Simulation summary

rev-vdW-DF2//r2SCAN+rVV10 predicts that the etch step (*O)SiF3 + H2O(g) → *OH + SiF3(OH)(g) (H2O breaking the last Si-O back bond; once the site has reacted with 2 HF) on α-quartz SiO2(10-10) with 7.6 vicinal silanols per nm² (1.31 nm² cell) (remark: r2SCAN+rVV10 missed its lab check on barriers) has an activation barrier (from the adsorbed state) of 1.20 eV, a transition-state energy (relative to the separated reactants) of 0.51 eV and a reverse barrier (from the adsorbed products) of 1.19 eV.